compound; system; functional; remark; result
dissociation of CH3CH2CH2* into CH3CH2CH* and H* on Si-terminated hexagonal MoSi2(10-11); -; optB88-vdW//rev-vdW-DF2; not checked against measurements; reaction energy (each species adsorbed separately) -0.07 eV
dissociation of adsorbed cyclo[C(CH2CH3)CH2CH2CH2CHCH] into cyclo[C(CH2CH3)CH2CH2CHCHCH]* and H* on Ru(10-15); -; r2SCAN+rVV10//rev-vdW-DF2; not checked against measurements; reaction energy (each species adsorbed separately) -0.41 eV
amorphous Si3N4 with 4.3 NH2 and 4.3 NH per nm²; "reaction N-H* + MoCl5 → N-MoCl4* + HCl at a full inhibitor layer of butylamine (bound by BuNH2 → C4H11N*; 1.7 per nm²), less one molecule per cell,, 1.16 nm² cell"; HSE06-D3(BJ)//r2SCAN+rVV10; "not checked against measurements; its edge-sharing tetrahedra may be unusually reactive; its electronic state is in doubt; one patch of a glass that a learned potential made; the separated products may be too high; the slab has a lower form"; reaction energy (from the separated reactants to the separated products) -0.83 eV
CHNH* → CNH* + H* on the Al-terminated Al3Ti(110) surface; -; r2SCAN+rVV10//rev-vdW-DF2; not checked against measurements; reaction energy (each species adsorbed separately) 0.53 eV
NH* + O* → OH* + N* step on the Si-terminated (111) facet of NiSi2; -; RPBE//rev-vdW-DF2; not checked against measurements; reaction energy (each species adsorbed separately) -0.09 eV
a-SiO2 with a surface OH coverage of 4.1 per nm²; "reaction O-H* + Hf(NMe2)4 → O-Hf(NMe2)3* + HNMe2 (Hf(NMe2)4 = tetrakis(dimethylamido)hafnium) at a full inhibitor layer of (3-aminopropyl)triethoxysilane (bound by APTES + H* → SiC7H18NO2* + C2H6O; 1.4 per nm²), simulation cell cross-section 1.45 nm²"; r2SCAN+rVV10; "not checked against measurements; one patch of a glass that a learned potential made; the slab has a lower form"; "reaction energy (from the separated reactants to the adsorbed products) -0.81 eV; reaction energy (from the separated reactants to the separated products) -1.03 eV"
CCHC(CHC)CHC* → CCHCCHC* + CHC* on Ni(111); -; r2SCAN+rVV10//rev-vdW-DF2; not checked against measurements; reaction energy (each species adsorbed separately) 0.22 eV
reaction RhF* + H* → Rh* + HF* on Al/Rh-terminated RhAl(110); -; optB88-vdW//rev-vdW-DF2; this method puts whole depositions too far uphill; reaction energy (each species adsorbed separately) 0.51 eV
elementary step AlI* → Al* + I* on Al/Sc-terminated Al3Sc(111); -; RPBE//rev-vdW-DF2; this method puts whole depositions too far uphill; reaction energy (each species adsorbed separately) 0.08 eV
Mo(NH2)F2* → Mo(NH2)F* + F* on the Mo/N-terminated β-Mo2N(001) surface; -; r2SCAN+rVV10//rev-vdW-DF2; this method puts whole depositions too far uphill; reaction energy (each species adsorbed separately) 0.10 eV
SiBrI3* dissociation to SiI3* + Br* over Si-terminated TiSi(210) (lattice constants b < c < a); -; r2SCAN+rVV10//rev-vdW-DF2; "not checked against measurements; an adsorbate has partly split"; reaction energy (each species adsorbed separately) -0.64 eV
elementary step Ru(OH)* + H* → Ru* + H2O* on RuAl(100) with Al termination; -; rev-vdW-DF2; this method puts whole depositions too far uphill; reaction energy (each species adsorbed separately) 0.49 eV